Computed values

rev-vdW-DF2 predicts that C2H5 adsorbed on the Ir(111) surface with 1.9 preadsorbed Cp ligands per nm² (periodic surface cell of 1.61 square nanometres) (remark: the layer has a lower arrangement that the search missed) has a shortest bond from adsorbate C to surface Ir of 2.13 Å, a longest C-H bond length within the adsorbate of 1.11 Å and a C-C bond length within the adsorbate of 1.52 Å.